DFT results

cubic ZnS, +2% biaxial strain parallel to (110) by HSE06 => calculated electronic band gap 3.13 eV [observed: unstrained ZnS (zincblende, F-43m): band gap = 3.68 eV (300 K)]
Bi6S2Se2Te5 in C2/m by HISS => calculated electronic band gap 1.09 eV
In4AlP4Sb in R3m by LDA => calculated electronic band gap 0.00 eV
Pd6GeSi2 in P-62m by HISS => calculated electronic band gap 0.00 eV